First-principles data

* rhombohedral InS2Tl in R-3m: DFT (r2SCAN) (remark: without LO-TO splitting) highest phonon wavenumber at q = 0 (without LO–TO splitting) 280 cm-1
* rhombohedral BiO3Sc in R3c: DFT (r2SCAN) (remark: without LO-TO splitting) highest phonon wavenumber at q = 0 (without LO–TO splitting) 668 cm-1